Computed values

r²SCAN+rVV10 run on SiH2(NHtBu)2 adsorbed on hydroxylated anatase TiO2(001), with 4.7 terminal OH per nm², coverage 0.39 per nm², intact (remark: the real surface's reconstruction is left out; at best metastable, as a reacted form is lower in r2SCAN+rVV10) finished: shortest bond from adsorbate N to surface Ti = 2.46 Å, largest change in Si-N bond length on adsorption = 0.054 Å, largest change in C-N bond length on adsorption = 0.050 Å, largest change in Si-H bond length on adsorption = -0.025 Å
r²SCAN+rVV10 run on Hf(NMe2)4 adsorbed on TiN(111), with a full layer of O in the places of the next N, molecular adsorption, coverage 0.68 nm⁻² (remark: an idealized termination; a bond of the surface opens) finished: shortest bond from adsorbate N to surface Ti = 2.04 Å, largest change in Hf-N bond length on adsorption = 0.209 Å, largest change in C-N bond length on adsorption = 0.045 Å, largest change in C-H bond length on adsorption = -0.010 Å